Simulation summary

crystal  space group  method  result
TaPd5  Cmmm  r²SCAN  electron occupation of the 5d subshell per tantalum atom 3.6; Ta 5d-band center vs. E_F (occupied states) -3.65 eV; electron occupation of the 4d subshell per palladium atom 9.3; Pd 4d-band center vs. E_F (occupied states) -3.25 eV
RbO3  No. 14  r²SCAN  electron occupation of the 4p subshell per rubidium atom 6.0; normalized first moment of the occupied Rb 4p projected density of states about the VBM -9.49 eV; electron occupation of the 2p subshell per oxygen atom 4.0; normalized first moment of the occupied O 2p projected density of states about the VBM -3.82 eV
Y6As3P2S  No. 12  r²SCAN  electron occupation of the 4d subshell per yttrium atom 2.0; electron occupation of the 4s subshell per arsenic atom 1.5; As 4s-band center vs. E_F (occupied states) -10.97 eV; electron occupation of the 4p subshell per arsenic atom 4.0; As 4p-band center vs. E_F (occupied states) -2.83 eV; electron occupation of the 3p subshell per phosphorus atom 4.0
Sc2ZrIr  No. 63  r²SCAN  electron occupation of the 3d subshell per scandium atom 1.8; Sc 3d-band center vs. E_F (occupied states) -1.75 eV; electron occupation of the 4d subshell per zirconium atom 3.1; Zr 4d-band center vs. E_F (occupied states) -1.72 eV; electron occupation of the 5d subshell per iridium atom 8.1; Ir 5d-band center vs. E_F (occupied states) -3.22 eV
La4RuRh2  No. 12  r²SCAN  electron occupation of the 5d subshell per lanthanum atom 2.1; La 5d-band center vs. E_F (occupied states) -2.06 eV; electron occupation of the 4f subshell per lanthanum atom 0.2; La 4f-band center vs. E_F (occupied states) -1.85 eV; electron occupation of the 4d subshell per ruthenium atom 7.4; Ru 4d-band center vs. E_F (occupied states) -1.99 eV
ScMg2In  Amm2  r²SCAN  electron occupation of the 3d subshell per scandium atom 2.1; Sc 3d-band center vs. E_F (occupied states) -1.22 eV; electron occupation of the 5s subshell per indium atom 1.5; In 5s-band center vs. E_F (occupied states) -5.80 eV; electron occupation of the 5p subshell per indium atom 3.2; In 5p-band center vs. E_F (occupied states) -2.32 eV
HfRh2Al5  No. 139  r²SCAN  electron occupation of the 5d subshell per hafnium atom 3.5; Hf 5d-band center vs. E_F (occupied states) -2.28 eV; electron occupation of the 4d subshell per rhodium atom 8.5; Rh 4d-band center vs. E_F (occupied states) -3.21 eV; electron occupation of the 3p subshell per aluminum atom 2.1; Al 3p-band center vs. E_F (occupied states) -3.89 eV
Fr2AmF8  No. 139  r²SCAN  electron occupation of the 6d subshell per americium atom 1.1; normalized first moment of the occupied Am 6d projected density of states about the VBM -2.87 eV; electron occupation of the 5f subshell per americium atom 5.4; normalized first moment of the occupied Am 5f projected density of states about the VBM -1.47 eV; electron occupation of the 2p subshell per fluorine atom 5.4; normalized first moment of the occupied F 2p projected density of states about the VBM -1.47 eV
Sm2Co3Ga9  No. 63  r²SCAN  electron occupation of the 5d subshell per samarium atom 2.5; Sm 5d-band center vs. E_F (occupied states) -2.72 eV; electron occupation of the 3d subshell per cobalt atom 8.0; Co 3d-band center vs. E_F (occupied states) -1.39 eV; electron occupation of the 4s subshell per gallium atom 1.0; Ga 4s-band center vs. E_F (occupied states) -6.53 eV
LaAc(BO3)2  No. 15  r²SCAN  electron occupation of the 5f subshell per actinium atom 0.4; normalized first moment of the occupied Ac 5f projected density of states about the VBM -2.27 eV; electron occupation of the 2p subshell per boron atom 1.0; normalized first moment of the occupied B 2p projected density of states about the VBM -4.08 eV; electron occupation of the 2p subshell per oxygen atom 4.8; normalized first moment of the occupied O 2p projected density of states about the VBM -2.41 eV
SrIr4Si3  No. 123  r²SCAN  electron occupation of the 5d subshell per iridium atom 8.2; Ir 5d-band center vs. E_F (occupied states) -3.05 eV; electron occupation of the 3p subshell per silicon atom 2.9; Si 3p-band center vs. E_F (occupied states) -4.22 eV
C9H6BrNO  P21/c  r2SCAN+rVV10  electron occupation of the 2p subshell per carbon atom 2.8; normalized first moment of the occupied C 2p projected density of states about the VBM -4.85 eV; electron occupation of the 1s subshell per hydrogen atom 0.7; normalized first moment of the occupied H 1s projected density of states about the VBM -6.12 eV; electron occupation of the 2p subshell per oxygen atom 4.1; normalized first moment of the occupied O 2p projected density of states about the VBM -5.40 eV
La3ScSi2  Immm  r²SCAN  electron occupation of the 5d subshell per lanthanum atom 2.2; La 5d-band center vs. E_F (occupied states) -1.59 eV; electron occupation of the 4f subshell per lanthanum atom 0.1; La 4f-band center vs. E_F (occupied states) -1.10 eV; electron occupation of the 3d subshell per scandium atom 1.7; Sc 3d-band center vs. E_F (occupied states) -1.24 eV
Sr2CaP2  No. 72  r2SCAN+rVV10  electron occupation of the 3p subshell per phosphorus atom 4.9; normalized first moment of the occupied P 3p projected density of states about the VBM -1.17 eV
Np(BH4)4  P42/nmc  r2SCAN+rVV10  electron occupation of the 1s subshell per hydrogen atom 0.9; normalized first moment of the occupied H 1s projected density of states about the VBM -3.28 eV
Nb4FeGa  No. 124  r²SCAN  electron occupation of the 4p subshell per gallium atom 2.4; Ga 4p-band center vs. E_F (occupied states) -2.91 eV
(NH4)2NaFeF6  No. 225  r2SCAN+U  electron occupation of the 2p subshell per fluorine atom 5.7; normalized first moment of the occupied F 2p projected density of states about the VBM -1.92 eV
BaIrPdGe2  No. 119  r²SCAN  electron occupation of the 4s subshell per germanium atom 1.6; Ge 4s-band center vs. E_F (occupied states) -8.97 eV; electron occupation of the 4p subshell per germanium atom 3.1; Ge 4p-band center vs. E_F (occupied states) -3.46 eV
Ni5CuGa4  No. 123  r²SCAN  electron occupation of the 3d subshell per nickel atom 8.9; Ni 3d-band center vs. E_F (occupied states) -2.09 eV; electron occupation of the 3d subshell per copper atom 9.7; Cu 3d-band center vs. E_F (occupied states) -2.99 eV; electron occupation of the 4s subshell per gallium atom 1.1; Ga 4s-band center vs. E_F (occupied states) -7.86 eV
YZnGa  Imm2  r²SCAN  electron occupation of the 4d subshell per yttrium atom 2.3; Y 4d-band center vs. E_F (occupied states) -2.11 eV; electron occupation of the 3d subshell per zinc atom 9.9; Zn 3d-band center vs. E_F (occupied states) -7.47 eV; electron occupation of the 4s subshell per gallium atom 1.3; Ga 4s-band center vs. E_F (occupied states) -6.71 eV
LiLuCu2F8  No. 97  r2SCAN+U  electron occupation of the 2p subshell per fluorine atom 5.7; normalized first moment of the occupied F 2p projected density of states about the VBM -2.40 eV
K3WCl2F6  P-3m1  r2SCAN+U  electron occupation of the 3p subshell per potassium atom 6.0; normalized first moment of the occupied K 3p projected density of states about the VBM -12.21 eV; electron occupation of the 5d subshell per tungsten atom 2.9; normalized first moment of the occupied W 5d projected density of states about the VBM -5.80 eV; electron occupation of the 3p subshell per chlorine atom 5.8; normalized first moment of the occupied Cl 3p projected density of states about the VBM -1.31 eV
SnWO4  No. 65  r²SCAN  electron occupation of the 5s subshell per tin atom 0.6; normalized first moment of the occupied Sn 5s projected density of states about the VBM -9.75 eV; electron occupation of the 5p subshell per tin atom 0.8; normalized first moment of the occupied Sn 5p projected density of states about the VBM -7.74 eV; electron occupation of the 5d subshell per tungsten atom 3.7; normalized first moment of the occupied W 5d projected density of states about the VBM -4.87 eV
YTi3Bi4  No. 69  r²SCAN  electron occupation of the 6p subshell per bismuth atom 3.6; Bi 6p-band center vs. E_F (occupied states) -3.16 eV
Mg2ZnGa  P21/m  r²SCAN  electron occupation of the 3d subshell per zinc atom 10; Zn 3d-band center vs. E_F (occupied states) -7.73 eV; electron occupation of the 4s subshell per gallium atom 1.7; Ga 4s-band center vs. E_F (occupied states) -6.59 eV; electron occupation of the 4p subshell per gallium atom 3.7; Ga 4p-band center vs. E_F (occupied states) -2.76 eV
Fe3Co5  No. 38  r²SCAN  electron occupation of the 3d subshell per iron atom 6.7; Fe 3d-band center vs. E_F (occupied states) -3.17 eV; electron occupation of the 3d subshell per cobalt atom 7.7; Co 3d-band center vs. E_F (occupied states) -3.20 eV
LiBeAs  No. 129  r²SCAN  electron occupation of the 4s subshell per arsenic atom 1.4; normalized first moment of the occupied As 4s projected density of states about the VBM -10.84 eV; electron occupation of the 4p subshell per arsenic atom 4.0; normalized first moment of the occupied As 4p projected density of states about the VBM -3.13 eV
La3Ru2Sn3  No. 12  r²SCAN  electron occupation of the 5d subshell per lanthanum atom 2.1; La 5d-band center vs. E_F (occupied states) -2.33 eV; electron occupation of the 4f subshell per lanthanum atom 0.2; La 4f-band center vs. E_F (occupied states) -1.43 eV; electron occupation of the 4d subshell per ruthenium atom 7.4; Ru 4d-band center vs. E_F (occupied states) -2.11 eV
BaCu2As4  No. 70  r²SCAN  electron occupation of the 5p subshell per barium atom 6.0; Ba 5p-band center vs. E_F (occupied states) -14.03 eV; electron occupation of the 3d subshell per copper atom 9.7; Cu 3d-band center vs. E_F (occupied states) -3.23 eV; electron occupation of the 4s subshell per arsenic atom 1.7; As 4s-band center vs. E_F (occupied states) -11.35 eV
YIrAl4Si2  P4/mmm  r²SCAN  electron occupation of the 4d subshell per yttrium atom 2.1; Y 4d-band center vs. E_F (occupied states) -3.22 eV; electron occupation of the 5d subshell per iridium atom 8.3; Ir 5d-band center vs. E_F (occupied states) -3.81 eV; electron occupation of the 3p subshell per aluminum atom 2.0; Al 3p-band center vs. E_F (occupied states) -4.53 eV
Zr5InSb2  I4/mcm  r²SCAN  electron occupation of the 4d subshell per zirconium atom 3.2; Zr 4d-band center vs. E_F (occupied states) -1.70 eV; electron occupation of the 5s subshell per indium atom 1.1; In 5s-band center vs. E_F (occupied states) -6.34 eV; electron occupation of the 5p subshell per indium atom 2.5; In 5p-band center vs. E_F (occupied states) -2.59 eV
Hf2Ni7  C2/m  r²SCAN  electron occupation of the 5d subshell per hafnium atom 3.2; Hf 5d-band center vs. E_F (occupied states) -2.88 eV; electron occupation of the 3d subshell per nickel atom 8.8; Ni 3d-band center vs. E_F (occupied states) -2.03 eV